DFT results

* Ca3Pt2In2 (space group Pbcm): r2SCAN meta-GGA mean Bader charge (Ca) 1.38 e, mean Bader charge (Pt) -1.68 e, mean Bader charge (In) -0.39 e
* NbZn7 (space group Fm-3m): r2SCAN meta-GGA mean Bader charge (Nb) 0.71 e, mean Bader charge (Zn) -0.10 e
* Co (space group Fm-3m): r2SCAN meta-GGA mean Bader charge (Co) 0.00 e
* monoclinic Cu2Au8In (space group C2/m, No. 12): r2SCAN meta-GGA mean Bader charge (Cu) 0.41 e, mean Bader charge (Au) -0.22 e, mean Bader charge (In) 0.96 e
* trigonal Ni2PdSb6 (space group P-31m, No. 162): r2SCAN meta-GGA mean Bader charge (Ni) -0.36 e, mean Bader charge (Pd) -0.48 e, mean Bader charge (Sb) 0.20 e
* monoclinic C19H16N4O (space group Cc, No. 9): r2SCAN+rVV10 mean Bader charge (C) 0.18 e, mean Bader charge (H) 0.15 e, mean Bader charge (O) -1.26 e, mean Bader charge (N) -1.11 e
* rhombohedral Cs2MgPd3F12 (space group R-3m, No. 166): r2SCAN meta-GGA mean Bader charge (Cs) 0.95 e, mean Bader charge (Mg) 1.80 e, mean Bader charge (Pd) 1.53 e, mean Bader charge (F) -0.69 e
* monoclinic C2H8N10 (space group P21/c, No. 14): r2SCAN+rVV10 mean Bader charge (C) 1.79 e, mean Bader charge (H) 0.49 e, mean Bader charge (N) -0.75 e
* BaBiO2F (space group P21/m): r2SCAN meta-GGA mean Bader charge (Ba) 1.65 e, mean Bader charge (Bi) 1.80 e, mean Bader charge (O) -1.29 e, mean Bader charge (F) -0.87 e
* RbSnGeCl5 (space group C2/c): r2SCAN+rVV10 mean Bader charge (Rb) 0.88 e, mean Bader charge (Sn) 1.35 e, mean Bader charge (Ge) 1.17 e, mean Bader charge (Cl) -0.68 e
* monoclinic Ba2CaPuO6 (space group C2/m, No. 12): r2SCAN+U mean Bader charge (Ba) 1.59 e, mean Bader charge (Ca) 1.58 e, mean Bader charge (Pu) 2.62 e, mean Bader charge (O) -1.23 e
* orthorhombic YRhPt (space group Imma, No. 74): r2SCAN meta-GGA mean Bader charge (Y) 1.71 e, mean Bader charge (Rh) -0.67 e, mean Bader charge (Pt) -1.04 e
* tetragonal Ta2NbW5 (space group I4/mmm, No. 139): r2SCAN meta-GGA mean Bader charge (Ta) 0.71 e, mean Bader charge (Nb) 0.78 e, mean Bader charge (W) -0.44 e
* monoclinic C3H2CuN7 (space group P21/c, No. 14): r2SCAN+rVV10 mean Bader charge (Cu) 0.80 e, mean Bader charge (C) 1.08 e, mean Bader charge (N) -0.68 e, mean Bader charge (H) 0.37 e
* monoclinic MgAg2Ga2 (space group C2/m, No. 12): r2SCAN meta-GGA mean Bader charge (Mg) 1.56 e, mean Bader charge (Ag) -0.46 e, mean Bader charge (Ga) -0.32 e
* CdIr2F12 (space group C2/c): r2SCAN meta-GGA mean Bader charge (Cd) 1.58 e, mean Bader charge (Ir) 2.52 e, mean Bader charge (F) -0.55 e
* Mg3CuIn (space group C2/m): r2SCAN meta-GGA mean Bader charge (Mg) 1.41 e, mean Bader charge (Cu) -2.19 e, mean Bader charge (In) -2.05 e
* cubic Cs2YGaI6 (space group Fm-3m, No. 225): r2SCAN+rVV10 mean Bader charge (Cs) 0.87 e, mean Bader charge (Y) 1.95 e, mean Bader charge (Ga) 0.59 e, mean Bader charge (I) -0.71 e
* LaAu4Al8Si (space group I4/mmm): r2SCAN meta-GGA mean Bader charge (La) 1.52 e, mean Bader charge (Au) -3.51 e, mean Bader charge (Al) 1.81 e, mean Bader charge (Si) -1.95 e
* tetragonal CsNa2VSe4 (space group I-42m, No. 121): r2SCAN+rVV10 mean Bader charge (Cs) 0.78 e, mean Bader charge (Na) 0.86 e, mean Bader charge (V) 1.49 e, mean Bader charge (Se) -0.99 e
* titanium tin carbide MAX phase: r2SCAN meta-GGA mean Bader charge (Ti) 1.50 e, mean Bader charge (Sn) -0.88 e, mean Bader charge (C) -2.11 e
* orthorhombic Pt3Pb2Se2 (space group Cmcm, No. 63): r2SCAN meta-GGA mean Bader charge (Pt) -0.39 e, mean Bader charge (Pb) 0.83 e, mean Bader charge (Se) -0.25 e
* tetragonal Ti5IrZn2 (space group I4/mmm, No. 139): r2SCAN meta-GGA mean Bader charge (Ti) 1.03 e, mean Bader charge (Ir) -2.97 e, mean Bader charge (Zn) -1.09 e
* monoclinic Cs2PbCd2Te4 (space group C2/m, No. 12): r2SCAN+rVV10 mean Bader charge (Cs) 0.77 e, mean Bader charge (Pb) 0.80 e, mean Bader charge (Cd) 0.56 e, mean Bader charge (Te) -0.86 e
* orthorhombic Hf3Ga3Al (space group Cmcm, No. 63): r2SCAN meta-GGA mean Bader charge (Hf) 1.33 e, mean Bader charge (Ga) -1.64 e, mean Bader charge (Al) 0.92 e
* cubic InV4Te8 (space group F-43m, No. 216): r2SCAN+rVV10 mean Bader charge (In) 0.76 e, mean Bader charge (V) 1.16 e, mean Bader charge (Te) -0.68 e
* monoclinic C26H36N2O10Zn (space group C2, No. 5): r2SCAN+rVV10 mean Bader charge (N) -1.11 e, mean Bader charge (H) 0.16 e, mean Bader charge (Zn) 1.40 e, mean Bader charge (C) 0.30 e, mean Bader charge (O) -1.26 e
* orthorhombic PdSc6S4 (space group Cmcm, No. 63): r2SCAN meta-GGA mean Bader charge (Pd) -2.55 e, mean Bader charge (Sc) 1.51 e, mean Bader charge (S) -1.63 e
* rhombohedral NaAgSn2Br6 (space group R3, No. 146): r2SCAN+rVV10 mean Bader charge (Na) 0.87 e, mean Bader charge (Ag) 0.54 e, mean Bader charge (Sn) 1.20 e, mean Bader charge (Br) -0.63 e
* orthorhombic Ba2Ga (space group Pnma, No. 62): r2SCAN meta-GGA mean Bader charge (Ba) 0.95 e, mean Bader charge (Ga) -1.91 e
* ZrRhPtIn (space group F-43m): r2SCAN meta-GGA mean Bader charge (Zr) 1.79 e, mean Bader charge (Rh) -0.95 e, mean Bader charge (Pt) -1.39 e, mean Bader charge (In) 0.56 e
* triclinic Ca5Ge3O11 (space group P-1, No. 2): r2SCAN meta-GGA mean Bader charge (Ca) 1.62 e, mean Bader charge (Ge) 2.40 e, mean Bader charge (O) -1.39 e